{"formula": "an SnS-type monolayer of GeS", "case": "at +4% strain along the armchair axis with the other axis held, in a form with the cell's two metals shifted opposite ways, on the polar form's lattice", "xc": "DFT-r2SCAN", "remark": "not checked against measurements", "total energy with respect to the polar structure [meV per 4-atom cell]": 248.07}
{"formula": "monolayer SnS in the SnS-type structure", "case": "at -2% strain along the armchair axis with the other axis held, in a form with no polar shift, on the polar form's lattice", "xc": "DFT-PBEsol", "remark": "not checked against measurements; it has no polar well", "total energy with respect to the polar structure [meV per 4-atom cell]": 0.00}